{"formula": "rutile SnO2", "sg": "P42/mnm", "case": "Cd on Sn's site, charge -1, spin 1/2, about C2h symmetry, nucleus: O with 2 Sn at 2.04 Å and 1 Cd at 2.15 Å, with the most spin, mean of 2 alike", "xc": "r²SCAN on HSE06 geometries", "remark": "in a test radical the isotropic part was over 25% off the all-electron value", "isotropic ¹⁷O hyperfine coupling a [MHz]": -53.9, "axial ¹⁷O hyperfine coupling b (A∥ = a + 2b) [MHz]": -38.7}
{"formula": "HfO2", "sg": "Pca21", "case": "Si on Hf's site next to Zr on Hf's site, charge +1, spin 1/2, about C1 symmetry, nucleus: O with 1 Zr at 2.00 Å and 2 Hf at 2.13 to 2.22 Å, 2.84 Å from the atom with the most spin", "xc": "DD-PBE0 on HSE06 geometries", "remark": "the electron may be partly the host's own", "isotropic ¹⁷O hyperfine coupling a [MHz]": -4.68, "axial ¹⁷O hyperfine coupling b (A∥ = a + 2b) [MHz]": -4.44, "quadrupole coupling eQVzz/h of ¹⁷O [MHz]": 1.65, "net spin on the atom (in its Voronoi cell) [electrons]": 0.024}
{"formula": "sapphire (Al2O3)", "case": "Mg_Al–Cu_i, charge +1, spin 1/2, about C1 symmetry, nucleus: O with 3 Al at 1.87 to 2.08 Å, 1 Cu at 1.94 Å and 1 Mg at 2.08 Å, 1.94 Å from the atom with the most spin", "xc": "HSE", "isotropic ¹⁷O hyperfine coupling a [MHz]": -34.5, "axial ¹⁷O hyperfine coupling b (A∥ = a + 2b) [MHz]": -15.1, "net spin on the atom (in its Voronoi cell) [electrons]": 0.079, "net s spin on the atom (in its PAW sphere) [electrons]": 0.004, "net p spin on the atom (in its PAW sphere) [electrons]": 0.068}
{"formula": "monoclinic ZrO2", "sg": "P21/c", "case": "Hf on Zr's site next to Ti on Zr's site, charge -1, spin 1/2, about C1 symmetry, nucleus: O with 2 Zr at 2.04 to 2.06 Å and 1 Ti at 2.06 Å, 2.06 Å from the atom with the most spin", "xc": "r²SCAN on HSE06 geometries", "remark": "in a test radical the isotropic part was over 25% off the all-electron value", "isotropic ¹⁷O hyperfine coupling a [MHz]": 2.79, "axial ¹⁷O hyperfine coupling b (A∥ = a + 2b) [MHz]": -1.19}
{"formula": "HfSiO4", "sg": "I41/amd", "case": "Ti_Hf–V_Si, charge -3, spin 1/2, about Cs symmetry, nucleus: O with 1 Si at 1.62 Å and 2 Hf at 2.26 to 2.27 Å, 2.21 Å from the atom with the most spin", "xc": "r²SCAN on HSE06 geometries", "remark": "in a test radical the isotropic part was over 25% off the all-electron value", "isotropic ¹⁷O hyperfine coupling a [MHz]": -86.3, "axial ¹⁷O hyperfine coupling b (A∥ = a + 2b) [MHz]": -15.3}
{"formula": "C-type Y2O3", "case": "Ti_Y defect, charge +2, spin 1/2, on the Y site with 6 O at a mean 2.28 Å, about C1 symmetry, nucleus: O with 1 Ti at 1.94 Å and 3 Y at 2.41 to 2.51 Å, 2.98 Å from the atom with the most spin", "xc": "DD-PBE0 on HSE06 geometries", "isotropic ¹⁷O hyperfine coupling a [MHz]": -4.46, "axial ¹⁷O hyperfine coupling b (A∥ = a + 2b) [MHz]": -5.09, "quadrupole coupling eQVzz/h of ¹⁷O [MHz]": 2.09, "net spin on the atom (in its Voronoi cell) [electrons]": 0.028}
{"formula": "zircon-type ZrSiO4", "case": "H_i–H_i, charge +1, spin 1/2, about C1 symmetry, nucleus: O with 1 H at 0.99 Å, 1 Si at 1.69 Å and 2 Zr at 2.30 to 2.59 Å, 2.3 Å from the atom with the most spin", "xc": "DD-PBE0 on HSE06 geometries", "remark": "this charge is never the stable one", "isotropic ¹⁷O hyperfine coupling a [MHz]": 6.21, "axial ¹⁷O hyperfine coupling b (A∥ = a + 2b) [MHz]": -1.06, "quadrupole coupling eQVzz/h of ¹⁷O [MHz]": -5.75, "net spin on the atom (in its Voronoi cell) [electrons]": 0.031}
{"formula": "ordered Hf0.5Zr0.5O2", "sg": "Pc", "case": "Ta_Hf–H_i, polar orthorhombic phase, Hf and Zr in alternate (001) planes, charge -1, spin 1/2, about C1 symmetry, nucleus: O with 2 Zr at 2.05 to 2.16 Å, 1 Hf at 2.06 Å and 1 Ta at 2.75 Å, 2.75 Å from the atom with the most spin", "xc": "r²SCAN on HSE06 geometries", "remark": "in a test radical the isotropic part was over 25% off the all-electron value", "isotropic ¹⁷O hyperfine coupling a [MHz]": -10.8, "axial ¹⁷O hyperfine coupling b (A∥ = a + 2b) [MHz]": -0.89}
{"formula": "tetragonal GeO2", "case": "Ga_Ge–V_O, charge 0, spin 1/2, about Cs symmetry, nucleus: O with 2 Ge at 1.86 to 1.88 Å and 1 Ga at 1.89 Å, 1.86 Å from the atom with the most spin", "xc": "DD-PBE0 on HSE06 geometries", "remark": "this charge is never the stable one", "isotropic ¹⁷O hyperfine coupling a [MHz]": -130, "axial ¹⁷O hyperfine coupling b (A∥ = a + 2b) [MHz]": -11.6, "quadrupole coupling eQVzz/h of ¹⁷O [MHz]": 8.12, "net spin on the atom (in its Voronoi cell) [electrons]": 0.083}
{"formula": "rutile TiO2", "sg": "P42/mnm", "case": "Os_Ti defect, charge -1, spin 1/2, about C2h symmetry, nucleus: O with 3 Ti at 1.92 to 2.03 Å, 4.09 Å from the atom with the most spin, mean of 4 alike", "xc": "HSE", "isotropic ¹⁷O hyperfine coupling a [MHz]": -0.33, "axial ¹⁷O hyperfine coupling b (A∥ = a + 2b) [MHz]": -0.26, "net spin on the atom (in its Voronoi cell) [electrons]": 0.001, "net p spin on the atom (in its PAW sphere) [electrons]": 0.001}
{"formula": "β-Ga2O3", "case": "Hf_Ga–V_Ga, charge 0, spin 1, on the Ga site with 4 O at a mean 1.84 Å and the Ga site with 4 O at a mean 1.84 Å, about C2h symmetry, nucleus: O with 2 Ga at 1.98 to 1.99 Å, with the most spin, mean of 2 alike", "xc": "r²SCAN on HSE06 geometries", "remark": "in a test radical the isotropic part was over 25% off the all-electron value", "isotropic ¹⁷O hyperfine coupling a [MHz]": -51.2, "axial ¹⁷O hyperfine coupling b (A∥ = a + 2b) [MHz]": -66.0}
{"formula": "alpha-quartz SiO2", "sg": "P3221", "case": "Mg_Si–K_i, charge 0, spin 1/2, about C1 symmetry, nucleus: O with 1 Si at 1.63 Å and 1 Mg at 1.88 Å, with the most spin", "xc": "r²SCAN on HSE06 geometries", "remark": "HSE06, which gave the structure, may spread the hole too far; in a test radical the isotropic part was over 25% off the all-electron value", "isotropic ¹⁷O hyperfine coupling a [MHz]": -75.9, "axial ¹⁷O hyperfine coupling b (A∥ = a + 2b) [MHz]": -87.7}
{"formula": "bixbyite In2O3", "sg": "Ia-3", "case": "Ga_In–Zn_In, charge 0, spin 1/2, on the In site with 6 O at a mean 2.18 Å and the In site with 6 O at a mean 2.19 Å, about C1 symmetry, nucleus: O with 4 In at 2.13 to 2.27 Å, 2.71 Å from the atom with the most spin", "xc": "PBEsol on HSE06 geometries", "remark": "a lower, rearranged state exists", "isotropic ¹⁷O hyperfine coupling a [MHz]": -4.40, "axial ¹⁷O hyperfine coupling b (A∥ = a + 2b) [MHz]": -15.9, "quadrupole coupling eQVzz/h of ¹⁷O [MHz]": -1.17, "net spin on the atom (in its Voronoi cell) [electrons]": 0.097}
{"formula": "wurtzite ZnO", "case": "Li_Zn–N_O, charge -1, spin 1/2, about C3v symmetry, nucleus: O with 1 Li at 1.92 Å and 3 Zn at 1.93 to 1.94 Å, 3.35 Å from the atom with the most spin, mean of 3 alike", "xc": "PBEsol on HSE06 geometries", "isotropic ¹⁷O hyperfine coupling a [MHz]": -0.76, "axial ¹⁷O hyperfine coupling b (A∥ = a + 2b) [MHz]": -1.75, "quadrupole coupling eQVzz/h of ¹⁷O [MHz]": 2.85, "net spin on the atom (in its Voronoi cell) [electrons]": 0.009}
{"formula": "magnesium oxide (MgO)", "sg": "Fm-3m", "case": "Na_Mg–V_Mg, charge -1, spin 1, about C2v symmetry, nucleus: O with 5 Mg at 2.02 to 2.07 Å, 3.08 Å from the atom with the most spin, mean of 2 alike", "xc": "r²SCAN on HSE06 geometries", "remark": "in a test radical the isotropic part was over 25% off the all-electron value", "isotropic ¹⁷O hyperfine coupling a [MHz]": -6.93, "axial ¹⁷O hyperfine coupling b (A∥ = a + 2b) [MHz]": -7.30}
{"formula": "h-BN", "case": "O_N–O_N, at the measured lattice, charge +1, spin 1/2, about Cs symmetry, nucleus: O with 3 B at 1.45 to 1.56 Å, part of the defect, 1.56 Å from the atom with the most spin, mean of 2 alike", "xc": "r²SCAN on HSE06 geometries", "remark": "in a test radical the isotropic part was over 25% off the all-electron value", "isotropic ¹⁷O hyperfine coupling a [MHz]": -74.8, "axial ¹⁷O hyperfine coupling b (A∥ = a + 2b) [MHz]": -6.84}
{"formula": "hexagonal La2O3", "sg": "P-3m1", "case": "Ge_La–V_O, charge 0, spin 1/2, on the O site with 4 La at a mean 2.39 Å, about Cs symmetry, nucleus: O with 1 Ge at 1.91 Å and 3 La at 2.49 to 2.64 Å, 1.91 Å from the atom with the most spin, mean of 2 alike", "xc": "PBEsol on HSE06 geometries", "remark": "this charge is never the stable one", "isotropic ¹⁷O hyperfine coupling a [MHz]": -1.64, "axial ¹⁷O hyperfine coupling b (A∥ = a + 2b) [MHz]": -7.49, "quadrupole coupling eQVzz/h of ¹⁷O [MHz]": -3.42, "net spin on the atom (in its Voronoi cell) [electrons]": 0.049}
{"formula": "indium gallium zinc oxide (InGaZnO4)", "sg": "P2/m", "case": "W_In defect, Ga and Zn ordered in rows, charge +1, spin 1, on the In site with 6 O at a mean 2.19 Å, about C2h symmetry, nucleus: O with 1 W at 2.02 Å, 1 Zn at 2.04 Å and 2 In at 2.19 to 2.25 Å, 2.02 Å from the atom with the most spin, mean of 4 alike", "xc": "PBEsol on HSE06 geometries", "remark": "sensitive to the k-mesh", "isotropic ¹⁷O hyperfine coupling a [MHz]": -4.55, "axial ¹⁷O hyperfine coupling b (A∥ = a + 2b) [MHz]": -2.31, "quadrupole coupling eQVzz/h of ¹⁷O [MHz]": 0.40, "net spin on the atom (in its Voronoi cell) [electrons]": 0.049}
{"formula": "w-AlN", "case": "Hf_Al–O_N, charge -1, spin 1/2, about Cs symmetry, nucleus: O with 3 Al at 1.78 to 1.94 Å and 1 Hf at 2.08 Å, part of the defect, 2.08 Å from the atom with the most spin", "xc": "DD-PBE0 on HSE06 geometries", "isotropic ¹⁷O hyperfine coupling a [MHz]": 3.76, "axial ¹⁷O hyperfine coupling b (A∥ = a + 2b) [MHz]": -3.43, "quadrupole coupling eQVzz/h of ¹⁷O [MHz]": 2.63, "net spin on the atom (in its Voronoi cell) [electrons]": 0.021}